When a B interstitial (B_i) in 4H-SiC [P63mc, #186] (4H polytype, charge +2, spin 1/2, about C3v symmetry, nucleus: Si with 4 C at 1.87 to 1.94 Å, 2.46 Å from the atom with the most spin, mean of 3 alike) is calculated with PBEsol on HSE06 geometries (remark: the isotropic part lacks core polarization), the ²⁹Si a_iso is -49.6 MHz and the anisotropic ²⁹Si hyperfine constant b (A∥ = a + 2b) is -1.57 MHz.

When P-doped 2H-MoS2 (P63/mmc) with 2.08% of S sites substituted (7.7×10²⁰ cm⁻³) (non-SOC calculation, bulk layered phase, ordered array of charge-neutral dopants, undoped lattice constants from r2SCAN+rVV10) is calculated with TASK on r2SCAN+rVV10 geometries (remark: not checked against measurements), the M_rms·V_cell for dopant scattering of holes (q = 0.66 Å⁻¹, states 0.62 eV from Ev) is 110 eV Å³.

We ran transition-state theory on HSE06-D3(BJ)//r2SCAN+rVV10 on the etch step I(g) → I (on the site's own Ge), with the surface's Ge-I parted (the first reaction of I• near the Ge-Si back bond of (*Si)GeI3) on Si(111):H with one H per top Si (surface unit cell of 1.15 nm²) (remark: this method missed its lab check on barriers; a barrierless path may exist; another bond may react more easily; its electronic state is in doubt; semilocal DFT tends to lower or remove radicals' barriers; without the halogen atom's spin-orbit coupling) and found that its log10(rate/s⁻¹) per free site, from the gas at 1 Torr and 250 °C is 0.1 and its log10(rate/s⁻¹) per free site, from the gas at 1 Torr and 600 °C is 1.7.

We ran r2SCAN meta-GGA on an O atom (bonded to 2 In and 1 Ga; 3.06 Å from the defect) at an O vacancy holding one H (charge -1; as H on metal; the missing O was bonded to 3 In and 1 Ga; nearest metals In at 1.6 Å, In at 1.8 Å, In at 2.2 Å, Zn at 3.5 Å and Ga at 3.6 Å) in amorphous InGaZnO4 (a-InGaZnO4) (remark: not checked against measurements; a learned potential made the glass; metals trap two of the electrons, and in HSE06 such forms are almost never as stable as charge +1; without the cell's charged background, about 0.2 eV higher per unit of positive charge; with the core hole its sign may differ) and found that its initial-state ΔBE(O 1s) vs. the O mean in the defect-free film is -0.27 eV and its O 1s binding energy shift without final-state effects, relative to the same atom in the absence of the defect is -0.11 eV.

When the protonolysis reaction SiH2Cl2(g) + HI(g) → SiH2ClI(g) + HCl(g) is calculated with CCSD(T)//ωB97X-D3(BJ) (remark: the same calculation in ωB97M-V missed its lab check on activation energies; its basis overbinds saddles with such heavy atoms, so the barrier is probably too low), the singlet TS enthalpy relative to isolated reactants (T = 298 K) is 157.5 kJ/mol.

When the aqueous oxidation of the Si-Ge bond of SiH-Ge at a corner of a ten-atom cage cut from silicon and capped with H, as on a (111) face, with Si elsewhere (a cluster model of SiGe) by H2O2 (explicit solvation by 3 extra waters, 1 molar etchant, oxidation in more than one elementary step) is calculated with ωB97M-V/C-PCM//B3LYP-D4 (remark: this method missed its lab check; the change with temperature is unreliable; ωB97M-V's barriers for Ge and SiGe are far above those from measured etch rates), the decadic logarithm of the Eyring–Polanyi rate per bond in s⁻¹ at 80 °C with etchant at 1 mol dm⁻³ is -10.6.

We ran rev-vdW-DF2//r2SCAN+rVV10 on HfCp2Cl2 adsorbed on bare α-MoO3(010) (coverage 0.77 per nm², intact) (remark: not checked against measurements; the gap nearly closes, so it's sensitive to the cell and method) and found that its adsorbate binding energy Eb (more negative = stronger binding) is -0.46 eV.

When the aqueous cleavage of the Si-N bond of Si(NH2)2F-NHSiH3 (a cluster model of silicon nitride) by HF (3 further explicit waters, etchant at 1 mol/L, associative path) is calculated with r2SCAN-D4/SMD//B3LYP-D4 (remark: this method missed its lab check), the ΔG(separated reactants → reactant complex) at 25 °C is 11.2 kJ/mol, the first transition-state free energy referenced to the reactants at infinite separation (silicon–fluorine bond formation, 25 °C) is 20.7 kJ/mol, the ΔG of the first intermediate (adduct) vs. separated reactants at 25 °C is -52.1 kJ/mol, the ΔG(separated reactants → transition state 2) for forming the Si–O bond at 25 °C is 1.3 kJ/mol, the ΔG(separated reactants → adduct Int2) at 25 °C is -4.0 kJ/mol and the relative free energy of TS3 (3 H transfers, 25 °C, isolated reactants = 0) is -10.1 kJ/mol.

We ran optB88-vdW//rev-vdW-DF2 on HgI2-type ZnCl2 (remark: has imaginary modes; on a k-mesh that can miss the band edges) and found that its computed Eg is 3.7 eV.

We ran DD-RSH-CAM on Ba on Si's site in alpha-Si3N4 [P31c] (on the 6c site with 4 N neighbours at a mean 1.74 Å) (remark: this charge state isn't settled) and found that its dNN(Ba–N) at q = +1 is 2.52 Å, its Ba displacement from the ideal lattice site, charge state +1 is 2.33 Å, its dNN(Ba–N) at q = 0 is 2.53 Å, its Ba displacement from the ideal lattice site, charge state 0 is 2.28 Å, its dNN(Ba–N) at q = -1 is 2.54 Å and its Ba displacement from the ideal lattice site, charge state -1 is 2.30 Å.

We ran r2SCAN+rVV10 on rescaled r2SCAN geometries on O trapped at a vacancy of Si in Ni2Si [Pnma] (O next to 1 Si and 4 Ni, including the vacancy's formation, O taken from O2 gas, removed Si referred to the pure element) (remark: not checked against measurements) and found that its E_sol (no ZPE) is 1.42 eV and its solution energy E_sol with r²SCAN ZPE is 1.45 eV.

We ran ωB97M-V//ωB97X-D3(BJ) on the gas-phase dissociative ionization e⁻ + ScH2(NH2) → ScH(NH2)⁺ (rearranged) + H + 2 e⁻ (remark: not checked against measurements; a ground state's spin is unsure) and found that its 0 K thermochemical limit for the reaction is 9.47 eV.